| formula | space group | functional | average linear thermal expansion coefficient at room temperature from r2SCAN+U in the full quasi-harmonic approximation [10⁻⁶/K] | fraction of the positive contribution to thermal expansion canceled by modes with negative Grüneisen parameters at room temperature (r2SCAN+U) [%] |
|---|---|---|---|---|
| pyrophanite (manganese titanate) | R-3, No. 148 | r²SCAN+U | 8.7 | 0.00 |
| Mo2O3 | R-3c | r²SCAN+U | 3.4 | 12 |